Task: estimate the TASK result for a-HfO2/a-In3GaZn2O8 interface with a nearby oxygen vacancy (2.9 Å deep in a-In3GaZn2O8, measured from interface 1) (remark: one site in one model; a metastable level in HSE06; the glass itself may hold the carrier; the same calculation in HSE06 missed its lab check).
Answer: Et − Ev (+1/0), a-In3GaZn2O8 1.59 eV

Q: What does r²SCAN give for an O vacancy near the interface of amorphous Al2O3 on amorphous In3GaZn2O8 (0.6 Å into the amorphous In3GaZn2O8 from interface 2, at a site bonded to 1 Al + 1 Ga + 1 In) (remark: one site in one model; one charge is only metastable; the glass itself may hold the carrier; the same calculation in HSE06 missed its lab check)?
A: The Et − Ev (+1/0), a-In3GaZn2O8 is 1.42 eV.